First-principles data

At the RPBE + transition-state theory with r2SCAN vibrations level, Al3Li (space group Pm-3m) (stoichiometric crystal) (remark: the same calculation in r2SCAN missed its lab check on diffusion in compounds; a lower path may exist) shows an activation energy for net-transport (not tracer) diffusion of Li at 300 °C of 1.74 eV, a lg D of Li at 100 °C, mass-transport diffusivity rather than tracer diffusivity, D in cm² s⁻¹ of -23.2, a lg D of Li at 300 °C, mass-transport diffusivity rather than tracer diffusivity, D in cm² s⁻¹ of -15.1 and a lg D of Li at 400 °C, mass-transport diffusivity rather than tracer diffusivity, D in cm² s⁻¹ of -12.8.